Crystal	Space group	Method	Remark	Enthalpy of formation [eV per atom]
Hf2TiInC	No. 123	SG4	-	-0.57
CuZn2As2O8	No. 2	r²SCAN+rVV10	doubtful: it includes the strain energy of another functional's geometry	-1.44
MgCd2Zn3Te6	No. 156	PET-OMat-S (machine-learned potential)	-	-0.52
NaSr2NSe	P4/mmm	DFT (PBEsol)	-	-0.98
Ca4GeTe5	I4/mmm	DFT (PBEsol)	-	-1.32
Hf4N4At3Br	No. 42	rVV10	-	-1.52
K2CaI4	No. 12	optB86b-vdW	doubtful: it includes the strain energy of another functional's geometry	-1.86
VWTiRu	No. 216	r2SCAN meta-GGA	-	-0.13
SrRhGe3	I4mm	N12	-	-0.58
VWS2Se2	No. 8	r²SCAN+rVV10	-	-0.86
Ba2CdGa2O6	No. 12	MACE-MPA-0 (machine-learned potential)	-	-2.06
BaPbCdO2Cl2	Cm	WC	doubtful: it includes the strain energy of another functional's geometry	-1.71
Ti4S3O3	No. 5	HSE06 hybrid DFT	doubtful	-2.20
CsRb5Au4I2	No. 5	r²SCAN+D3(BJ)-ATM+SOC	-	-0.73
NiWSe4	No. 13	DFT (PBEsol)	-	-0.23
Mg3PdAl3Ge2	No. 189	HSE06 hybrid DFT	doubtful: it includes the strain energy of another functional's geometry	-0.41
Hf2TaAl	No. 123	SCAN	-	-0.19
ordered WS0.5Se1.5	No. 164	r2SCAN meta-GGA	doubtful: it includes the strain energy of another functional's geometry	-0.40
Hf3Ru2Ir	No. 123	DFT (PBEsol)	-	-0.79
Cu3VS4	No. 215	DFT (PBEsol)	-	-0.51
NaCeSe2	No. 166	HSE06 hybrid DFT	-	-2.13
Y3CuSe6	No. 2	r2SCAN meta-GGA	-	-1.58
VNbC2	No. 141	PET-OMat-S (machine-learned potential)	-	-0.43
potassium calcium iodide	No. 148	r²SCAN+rVV10	-	-2.01